rev-vdW-DF2 gives dissociation of adsorbed SiFI3 into SiFI2* and I* on Si-terminated Mo3Si(110) (remark: the barrier may be too low, as DFT didn't follow the whole path) a Si-I bond length in the transition state (breaking bond) of 3.37 Å, a magnitude of the imaginary frequency at the transition state in the rigid-slab approximation of 37 1/cm, a Q<sub>ads</sub>^TS (Bader, net) of -0.64 e and a ZPVE correction to the forward barrier height of -0.01 eV.
rev-vdW-DF2 gives iodine transfer from adsorbed SiIN(C(CH<sub>3</sub>)(NCH<sub>3</sub>))(CH<sub>3</sub>) to the Ru/Si-terminated CsCl-type RuSi(110) surface leaving adsorbed SiN(C(CH<sub>3</sub>)(NCH<sub>3</sub>))(CH<sub>3</sub>) (remark: the surface itself rearranges) a Si-I bond length in the transition state (breaking bond) of 2.91 Å, a magnitude of the imaginary frequency at the transition state in the rigid-slab approximation of 41 1/cm, a Q<sub>ads</sub>^TS (Bader, net) of -0.07 e and a ZPVE correction to the forward barrier height of -0.01 eV.
rev-vdW-DF2 gives I atom transfer from adsorbed SiF<sub>2</sub>I to the Si-terminated TaSi<sub>2</sub>(10-12) surface, leaving SiF<sub>2</sub>* a Si-I bond length in the transition state (breaking bond) of 3.58 Å, a magnitude of the imaginary frequency at the transition state in the rigid-slab approximation of 32 1/cm, a Q<sub>ads</sub>^TS (Bader, net) of -0.52 e and a ZPVE correction to the forward barrier height of -0.01 eV.
rev-vdW-DF2 gives SiI<sub>3</sub>OC(CH<sub>3</sub>)(CHC(CH<sub>3</sub>)(O))* → SiI<sub>2</sub>OC(CH<sub>3</sub>)(CHC(CH<sub>3</sub>)(O))* + I* on the Si-terminated PtSi(011) surface (b < a < c) (remark: the barrier may be too low, as DFT didn't follow the whole path) a Si-I bond length in the transition state (breaking bond) of 2.77 Å, a magnitude of the imaginary frequency at the transition state in the rigid-slab approximation of 39 1/cm, a Q<sub>ads</sub>^TS (Bader, net) of -1.58 e and a ZPVE correction to the forward barrier height of -0.03 eV.
rev-vdW-DF2 gives the reaction SiClI2* → SiClI* + I* on Si-terminated C54-TiSi2(111) a Si-I bond length in the transition state (breaking bond) of 3.21 Å, a magnitude of the imaginary frequency at the transition state in the rigid-slab approximation of 33 1/cm, a Q<sub>ads</sub>^TS (Bader, net) of -0.57 e and a ZPVE correction to the forward barrier height of -0.01 eV.
rev-vdW-DF2 predicts that SiH<sub>2</sub>I* ⟶ SiH<sub>2</sub>* + I* at the Si-terminated (011) facet of RhSi (MnP structure type, lattice constants b < a < c) has a Si-I bond length in the transition state (breaking bond) of 2.97 Å, a magnitude of the imaginary frequency at the transition state in the rigid-slab approximation of 30 1/cm, a Q<sub>ads</sub>^TS (Bader, net) of 0.11 e and a ZPVE correction to the forward barrier height of -0.01 eV.
rev-vdW-DF2 predicts that SiI<sub>2</sub>CH<sub>3</sub>(a) → SiICH<sub>3</sub>(a) + I(a) on the Mo(110) facet (remark: the saddle is mainly another motion than the bond's breaking; a reactant or product has no intact minimum; further bonds break past the saddle) has a Si-I bond length in the transition state (breaking bond) of 2.88 Å, a magnitude of the imaginary frequency at the transition state in the rigid-slab approximation of 20 1/cm, a Q<sub>ads</sub>^TS (Bader, net) of -0.53 e and a ZPVE correction to the forward barrier height of -0.01 eV.
rev-vdW-DF2 gives the dissociation of SiCl<sub>2</sub>I<sub>2</sub>* into SiCl<sub>2</sub>I* and I* on Si-terminated hexagonal MoSi<sub>2</sub>(10-11) (remark: the surface itself rearranges) a Si-I bond length in the transition state (breaking bond) of 2.79 Å, a magnitude of the imaginary frequency at the transition state in the rigid-slab approximation of 44 1/cm, a Q<sub>ads</sub>^TS (Bader, net) of -0.20 e and a ZPVE correction to the forward barrier height of -0.02 eV.